DFT results

[HSE] AuK₅O₂I₂ (I4/mmm): computed Eg = 2.68 eV
[r²SCAN] AuKSe₂ (Immm): magnetic moment = 0.00 Bohr magnetons per atom
[r2SCAN+rVV10] GaKCs₂F₆ (Fm3̄m): average volume per atom = 17.6 Å3/atom
[GGA-PBE] Lu₂Cs₃Cl₉ (R3m): average volume per atom = 35.2 Å3/atom